DFT results

compound & space group & case & theory & result \\
\hline
ZrW2C3 & Immm & on the lattice of ZrTa2C3 & rev-vdW-DF2 & mean density of states in a window of roughly ±0.2 eV centred on E$_F$ 0.451 states/eV per atom \\
Au3InBi & P3m1 & - & LAK & mean density of states in a window of roughly ±0.2 eV centred on E$_F$ 0.317 states/eV per atom \\
Co-Au-Sn compound CoAu$_3$Sn$_4$ & P$\bar{3}$m1 & - & HSE06 & mean density of states in a window of roughly ±0.2 eV centred on E$_F$ 0.328 states/eV per atom \\
barium niobium phosphide BaNbP$_2$ & R$\bar{3}$m & - & optB88-vdW & mean density of states in a window of roughly ±0.2 eV centred on E$_F$ 0.643 states/eV per atom; Fermi velocity averaged over the Fermi surface 3.631 10⁵ m/s \\